Compound, Symmetry, Case, Theory, Result
NpCaF6, No. 11, "ion: F, by: vacancy", the learned potential PET-OMat (on structures that it relaxed and DFT didn't), "migration barrier for F by vacancies, by a learned potential 0.21 eV; migration barrier for F by vacancies in all three directions, by a learned potential 0.42 eV"
Mn9O10, No. 3, -, r2SCAN+U, volume 13 Å³ per atom